First-principles data

Ga(OH)<sub>2</sub>(H<sub>2</sub>O)-PH<sub>2</sub> cluster model of GaP at the second transition state of NH<sub>3</sub>-mediated Ga–P bond hydrolysis in water, 3 further explicit waters, etchant at 1 mol/L, hydrolysis; at this point: Ga-P breaks and H transfer by B3LYP-D4/C-PCM => length of the Ga–P bond to the leaving group 3.003 Å, magnitude of the imaginary frequency ν‡ 49 cm⁻¹
Co–OH bond cleavage in gas-phase Co(OH) by B2GP-PLYP-D3(BJ)//ωB97X-D3(BJ) (remark: not checked against measurements) => bond dissociation energy D_0 3.15 eV
beta-Si<sub>3</sub>N<sub>4</sub> (0001) with 6.0 OH and 6.0 NH groups per nm², HfCl4 adsorbed on a full inhibitor layer of bis(dimethylamino)dimethylsilane (bound by SiMe2(NMe2)2 + H* → SiC4H12N* + C2H7N; 2.0 per nm²), in-plane cell area 1.50 nm², pressure of the gas 10 Pa by transition-state theory on ωB97M-V//r²SCAN+rVV10 (remark: not checked against measurements; the slab has a lower form; with estimated vibrations) => log₁₀ of the equilibrium fractional surface coverage of the undissociated molecule at 250 °C, reactions excluded -4.8
polar orthorhombic (Pca21) Hf<sub>0.5</sub>Zr<sub>0.5</sub>O<sub>2</sub> with Ti on 6.25% of the cation sites, (111) film, equibiaxial strain +3%, one SQS realization, cell contents Hf<sub>15</sub>Zr<sub>15</sub>Ti<sub>2</sub>O<sub>64</sub> by r²SCAN+rVV10 => crystal density 7.787 g/cc, effective infrared-active mode frequency 239 cm⁻¹
Si dangling bond back-bonded to three C atoms near the SiO<sub>2</sub>/4H-SiC(11-20) interface, 0.8 Å into the 4H-SiC from interface 2, total charge 0, reaction: Si-H → H in one of that atom's back bonds by r2SCAN (remark: one path at one site in one model; an end point may not be fully relaxed; the same calculation in HSE06 missed its lab check) => forward reaction barrier 3.40 eV, barrier height for the reverse reaction 0.12 eV, energy difference between final and initial states, E<sub>f</sub> − E<sub>i</sub> 3.28 eV
gas-phase ligand exchange Cu(hfac)(vtms) + AlH3 → CuH(vtms) + AlH2(hfac), hfac: hexafluoroacetylacetonate, vtms: vinyltrimethylsilane, SiC5H12 by PBE0-D3(BJ)//ωB97X-D3(BJ) (remark: not checked against measurements) => relative enthalpy ΔH of the singlet TS in step 2 of 2 at 298 K (separated reactants as zero) -138.9 kJ mol⁻¹
combined attack of HF(aq) and H<sub>3</sub>O⁺(aq) that cleaves the Si–N bond in silicon nitride modeled as the cluster Si(NHSiH<sub>3</sub>)(NH<sub>2</sub>)<sub>2</sub>-NHSiH<sub>3</sub>, associative mechanism, 3 additional explicit waters, preformed etchant complex at 1 mol/L by r²SCAN-D4/SMD//B3LYP-D4 (remark: this method missed its lab check; the change with temperature is unreliable; probably overstates the barrier, as another protonated group would leave first; ωB97M-V's Si-N barriers are far below those from measured etch rates) => log10(k<sub>Eyring</sub>/s⁻¹) per bond at 80 °C with 1 mol/L pre-associated etchant 5.5
bare (110) face of molybdenum, Mo(CO)6 adsorbed on a full inhibitor layer of acetylacetone (enol) (bound by Hacac → C5H7O2* + ½ H2; 3.3 per nm²), less one molecule per cell,, in-plane cell area 1.54 nm², pressure of the gas 10 Pa by transition-state theory on rev-vdW-DF2//r²SCAN+rVV10 (remark: not checked against measurements; with estimated vibrations) => log₁₀ of the equilibrium fractional surface coverage of the undissociated molecule at 250 °C, reactions excluded -9.4